Q: What does LAK give for La2RhAu (R3m, No. 160)?
A: The volume is 30.1 Å³ per atom.

Q: What does MACE-MPA-0 (machine-learned potential) give for In3Al2As3Sb2 (R3m, No. 160)?
A: The lowest optical phonon at the zone centre (negative if imaginary) is 26.04 cm⁻¹.

Q: What does DFT-r2SCAN give for MoNi6In (P4/mmm, No. 123)?
A: The energy of formation is -0.04 eV per atom.

Q: What does DFT-r2SCAN give for Y5SbAs4 (Immm, No. 71)?
A: The volume is 25.7 Å³ per atom.

Task: estimate the DFT-HSE06 result for K3AgCl4 (Cmmm, No. 65).
Answer: calculated band gap 4.62 eV

Task: estimate the r2SCAN+SOC result for W2TiMoTe8 (P-6m2, No. 187) (+1.5% strain along [11-20], no Poisson relaxation).
Answer: density of states within about 0.4 eV of the Fermi level 0.215 states/eV per atom

Task: estimate the PET-OMat-S (machine-learned potential) result for Rb4SeTe (R-3m, No. 166).
Answer: energy of formation -1.03 eV per atom

Q: What does DFT-PBEsol give for Ag4Sn2S2Te3Se (P1, No. 1)?
A: The lowest optical phonon at the zone centre (negative if imaginary) is 24.74 cm⁻¹.

Q: What does TASK give for ZnAlSbTe (R3m, No. 160)?
A: The hole mass (harmonic mean over directions) is 0.245 m_e.

Q: What does DFT-HSE06 give for ilmenite-type lithium metatantalate?
A: The calculated smallest direct gap is 6.089 eV.
In experiments on LiTaO3 (R3c), the smallest direct gap is 4.9 eV (298 K).

Task: estimate the DFT-r2SCAN result for AlBAs2 (P-4m2) (-0.75% biaxial strain in the (001) plane).
Answer: volume 17.9 Å³ per atom

Q: What does BLYP give for CaPbF6 (Fm-3m) (at 4 GPa)?
A: The static permittivity is 5.8.